First-principles data

1. LaSc₄Cu₅ (P4/mmm, no. 123): r2SCAN density of states at the Fermi level 0.64 per eV per atom
2. Sr6RhIr (C2/m): r2SCAN+rVV10 density of states at the Fermi level 0.61 per eV per atom
3. Zr₃CuGa₃ (C2/m, no. 12): r2SCAN density of states at the Fermi level 0.53 per eV per atom
4. ZrPtSn (P6₃mc, no. 186): r2SCAN density of states at the Fermi level 0.14 per eV per atom
5. Ni₈P₂S (C2/m, no. 12): r2SCAN density of states at the Fermi level 0.55 per eV per atom
6. MoPd3Pt4 (I4/mmm): r2SCAN density of states at the Fermi level 0.85 per eV per atom
7. Ag₂Au₄Zn₉ (P3̄m1, no. 164): r2SCAN density of states at the Fermi level 0.18 per eV per atom
8. CaCo5Ge3 (Cmcm): r2SCAN density of states at the Fermi level 0.48 per eV per atom